Simulation summary

compound & system & method & remark & result \\
\hline
AlN(0001) surface with 3/4 of the topmost Al atoms terminated by NH2 and the remaining 1/4 by NH3 & Zr atom (bonded to 4 Cl, and to 3 N of the surface) of intact adsorbed ZrCl4, surface concentration Γ = 1.00 nm⁻² & HSE06 ΔSCF on r2SCAN+rVV10 geometries & not checked against measurements; the slab has an unscreened polarization field; less sure for a transition metal in a compound & Zr 3d5/2 binding energy shift relative to Zr bonded to 4 Cl in gas-phase ZrCl4 -3.94 eV \\
(101) surface of α-cristobalite SiO2 with a single-silanol density of 4.9 nm⁻² & Zr atom (in C4H13N2Zr; bonded to H and 2 N, and to 2 O of the surface) of the adsorbed product of the step O-Zr(NMe2)3* → O-ZrH(NMe2)2* + MeN=CH2 (earlier: Zr(NMe2)4 binds at O-H and loses NMe2 as HNMe2), surface concentration Γ = 0.61 nm⁻² & HSE06 ΔSCF on r2SCAN+rVV10 geometries & not checked against measurements; the product may have lower forms; less sure for a transition metal in a compound & core-level Zr 3d5/2 binding-energy shift (relative to Zr bonded to 4 N in gaseous Zr(NMe2)4) 0.89 eV \\
hydroxylated monoclinic ZrO2 (-111) facet with 4.5 μ-OH groups per nm² & surface Zr atom (bonded to 6 O, and to O of the adsorbate; 1.6 Å below the adsorbate-free surface's top heavy atom; one of 2 alike) beside intact adsorbed HCOOH, surface concentration Γ = 0.75 nm⁻² & PBEsol ΔSCF on r2SCAN+rVV10 geometries & its lab check passed, but had no case like this; at best metastable, as a reacted form is lower; a bond of the surface opens; less sure for a transition metal in a compound & XPS chemical shift of Zr 3d5/2 from the substrate component 0.20 eV \\
hydroxylated monoclinic HfO2(-111), with 2.3 terminal OH and 2.3 bridging OH per nm² & Zr atom (bonded to 3 N and 5 C) of intact adsorbed ZrCp(NMe2)3, coverage 0.76 per nm² & r2SCAN ΔSCF on r2SCAN+rVV10 geometries & not checked against measurements; less sure for a transition metal in a compound & core-level Zr 3d5/2 binding-energy shift (relative to Zr bonded to 3 N and 5 C in gaseous ZrCp(NMe2)3) 0.72 eV; initial-state part of the Zr 3d5/2 shift (relative to Zr bonded to 3 N and 5 C in gaseous ZrCp(NMe2)3) 1.59 eV; final-state (screening) part of the Zr 3d5/2 shift (relative to Zr bonded to 3 N and 5 C in gaseous ZrCp(NMe2)3) -0.87 eV \\
a-Si3N4 surface at coverages of 4.3 nm⁻² for NH2 and 4.3 nm⁻² for NH & Zr atom (bonded to 4 N, and to N of the surface) of intact adsorbed Zr(NMe2)4, surface concentration Γ = 0.86 nm⁻² & r2SCAN ΔSCF on r2SCAN+rVV10 geometries & not checked against measurements; one small patch, and a learned potential made the glass; the surface is metastable, as it has a lower form; partly dissociated, with a bond stretched by over 18%; a bond of the surface opens; less sure for a transition metal in a compound & core-level Zr 3d5/2 binding-energy shift (relative to Zr bonded to 4 N in gaseous Zr(NMe2)4) -0.24 eV; initial-state part of the Zr 3d5/2 shift (relative to Zr bonded to 4 N in gaseous Zr(NMe2)4) 0.66 eV; final-state (screening) part of the Zr 3d5/2 shift (relative to Zr bonded to 4 N in gaseous Zr(NMe2)4) -0.90 eV \\
clean α-Al2O3(0001) surface & Zr atom (bonded to 3 N and C, and to 3 O of the surface) of intact adsorbed ZrCp(NMe2)3, surface concentration Γ = 0.73 nm⁻² & PBEsol ΔSCF on r2SCAN+rVV10 geometries & not checked against measurements; partly dissociated, with a bond stretched by over 18%; at best metastable, as a reacted form is lower; less sure for a transition metal in a compound & core-level Zr 3d5/2 binding-energy shift (relative to Zr bonded to 3 N and 5 C in gaseous ZrCp(NMe2)3) 1.24 eV \\
W(110) (clean surface) & Zr atom (in C8H23N4Zr; bonded to H and 4 N, and to 2 W of the surface) of reacted Zr(NMe2)4 (split into C8H23N4Zr (on W) and H (on W)), surface concentration Γ = 0.88 nm⁻² & r2SCAN ΔSCF on r2SCAN+rVV10 geometries & not checked against measurements; other products may be lower; less sure for a transition metal in a compound & core-level Zr 3d5/2 binding-energy shift (relative to Zr bonded to 4 N in gaseous Zr(NMe2)4, after adding the adsorbate-free surface's work function) -0.24 eV; initial-state part of the Zr 3d5/2 shift (relative to Zr bonded to 4 N in gaseous Zr(NMe2)4, after adding the adsorbate-free surface's work function) 2.55 eV; final-state (screening) part of the Zr 3d5/2 shift (relative to Zr bonded to 4 N in gaseous Zr(NMe2)4, after adding the adsorbate-free surface's work function) -2.79 eV \\
Ir(111) (clean surface) & Zr atom (in C9H17N2Zr; bonded to 2 N and 5 C, and to 3 Ir of the surface) of reacted ZrCp(NMe2)3 (split into C9H17N2Zr (on Ir) and C2H6N (on Ir)), surface concentration Γ = 0.98 nm⁻² & r2SCAN ΔSCF on r2SCAN+rVV10 geometries & not checked against measurements; other products may be lower; less sure for a transition metal in a compound & core-level Zr 3d5/2 binding-energy shift (relative to Zr bonded to 3 N and 5 C in gaseous ZrCp(NMe2)3, after adding the adsorbate-free surface's work function) 0.18 eV; initial-state part of the Zr 3d5/2 shift (relative to Zr bonded to 3 N and 5 C in gaseous ZrCp(NMe2)3, after adding the adsorbate-free surface's work function) 2.65 eV; final-state (screening) part of the Zr 3d5/2 shift (relative to Zr bonded to 3 N and 5 C in gaseous ZrCp(NMe2)3, after adding the adsorbate-free surface's work function) -2.47 eV \\
hydrogen-passivated Si(100)-2×1 surface with a single H on every dimer atom & Zr atom (bonded to 4 Cl and H) of intact adsorbed ZrCl4, surface concentration Γ = 0.85 nm⁻² & PBEsol ΔSCF on r2SCAN+rVV10 geometries & not checked against measurements; less sure, as electrons probably drifted into a level that the hole pulls down; less sure for a transition metal in a compound & Zr 3d5/2 binding energy shift relative to Zr bonded to 4 Cl in gas-phase ZrCl4 -1.93 eV \\
clean RuAl(110) & Zr atom (bonded to 4 Cl, and to Ru of the surface) of intact adsorbed ZrCl4, surface concentration Γ = 1.00 nm⁻² & PBEsol ΔSCF on r2SCAN+rVV10 geometries & not checked against measurements; less sure for a transition metal in a compound & shift in Zr 3d5/2 core ionisation energy (binding energy plus adsorbate-free surface work function) relative to zirconium attached to 4 Cl in ZrCl4 gas -4.12 eV \\
gaseous zirconium tetrabromide (ZrBr4) & Zr atom (bonded to 4 Br), molecule in vacuo & RPBE ΔSCF on r2SCAN+rVV10 geometries & its lab check passed, but lacked some of these elements; less sure for a transition metal in a compound & Zr 3d5/2 binding energy shift relative to Zr bonded to 4 Cl in gas-phase ZrCl4 -0.60 eV \\